Simulation summary

| compound | case | functional | remark | E<sub>vac</sub> − E<sub>VBM</sub> [eV] |
|---|---|---|---|---|
| hexagonal Dy<sub>2</sub>O<sub>3</sub> | (10-11) surface plane, terminated by a half-occupied layer of O over Dy, from the bulk band edges | HSE | 4f levels left out | 6.89 |